Simulation summary

HSE gives a freestanding sheet of GeSb2Te4 (R3m) (1 layer) (remark: doubtful) an electron affinity of 4.81 eV.